First-principles data

hybrid DFT (HSE06) run on ScPtZn (space group P6̄2m) finished: density of states within about 0.2 eV of the Fermi level = 0.588 states/eV per atom
OFR2 run on Hf₂TiN₃ (space group I4/mmm) finished: density of states within about 0.2 eV of the Fermi level = 0.328 states/eV per atom
LDA (VWN) run on MoIrGe (space group F4̄3m) finished: density of states within about 0.2 eV of the Fermi level = 0.791 states/eV per atom, mean Fermi velocity = 3.539 10⁵ m/s
DFT (r2SCAN) run on Re₂N (space group P6₃/mmc) finished: density of states within about 0.2 eV of the Fermi level = 0.341 states/eV per atom
DFT (PBEsol) run on CoGaS (space group Pmn2₁) finished: density of states within about 0.2 eV of the Fermi level = 0.380 states/eV per atom, shear modulus (Hill average) = 71.27 GPa, Young's modulus (Hill average) = 180.2 GPa, Poisson's ratio (Hill average) = 0.265, longitudinal speed of sound in a polycrystal = 5.881 km/s, transverse speed of sound in a polycrystal = 3.328 km/s
DFT (PBEsol) run on PdFeOTe (space group P4/nmm), at 3 GPa finished: density of states within about 0.2 eV of the Fermi level = 0.789 states/eV per atom, spin polarisation near the Fermi level = -39.35 %, largest spin moment on one atom = 2.656 μB
hybrid DFT (HSE06) run on Sr₂Ir₂GaSi (space group P4mm) finished: density of states within about 0.2 eV of the Fermi level = 0.417 states/eV per atom
hybrid DFT (HSE06) run on MgCuZn (space group I4mm) (remark: doubtful: the k-mesh, or the interpolation on it, may be too coarse) finished: density of states within about 0.2 eV of the Fermi level = 0.215 states/eV per atom, mean Fermi velocity = 12.35 10⁵ m/s
DFT (PBEsol) run on TiAgZnGa (space group P4mm) finished: density of states within about 0.2 eV of the Fermi level = 0.435 states/eV per atom, mean Fermi velocity = 4.600 10⁵ m/s, shear modulus (Hill average) = 47.57 GPa, Young's modulus (Hill average) = 126.0 GPa, elastic constant C11 = 183.0 GPa, elastic constant C12 = 73.91 GPa
DFT (PBEsol) run on PdRh3 (space group P4/mmm) finished: density of states within about 0.2 eV of the Fermi level = 1.419 states/eV per atom, mean Fermi velocity = 3.611 10⁵ m/s, Drude plasma energy (mean over directions) = 7.314 eV, Drude plasma energy (in the basal plane) = 7.610 eV, Drude plasma energy (along c) = 6.682 eV, resistivity times mean free path, ρλ (mean over directions) = 4.440 10⁻¹⁶ Ω m²
DFT (PBEsol) run on TaNbC (space group Fmmm) finished: density of states within about 0.2 eV of the Fermi level = 0.459 states/eV per atom, shear modulus (Hill average) = 139.5 GPa, Young's modulus (Hill average) = 358.3 GPa, Poisson's ratio (Hill average) = 0.284, longitudinal speed of sound in a polycrystal = 6.098 km/s, transverse speed of sound in a polycrystal = 3.348 km/s
hybrid DFT (HSE06) run on BaSi₂ (space group P6/mmm), -1% uniaxial strain along [11-20] finished: density of states within about 0.2 eV of the Fermi level = 0.493 states/eV per atom, mean Fermi velocity = 7.041 10⁵ m/s, energy relative to the unstrained cell = -0.050 meV/atom, uniaxial stress, positive in tension = -0.267 GPa
WC+SOC run on ScPt2Zn (space group P4/mmm) finished: density of states within about 0.2 eV of the Fermi level = 0.261 states/eV per atom, mean Fermi velocity = 7.303 10⁵ m/s
r2SCAN+rVV10 run on Ti₄TaCo₃ (space group P4/mmm), +0.8% uniaxial strain along [110] finished: density of states within about 0.2 eV of the Fermi level = 0.956 states/eV per atom, energy relative to the unstrained cell = 0.343 meV/atom, uniaxial stress, positive in tension = 1.225 GPa
DFT-LDA run on Ga₂Al₂N₃As (space group Cm) finished: density of states within about 0.2 eV of the Fermi level = 0.085 states/eV per atom
HISS run on InGa2AlN2As2 (space group Pm), at 2 GPa finished: density of states within about 0.2 eV of the Fermi level = 0.058 states/eV per atom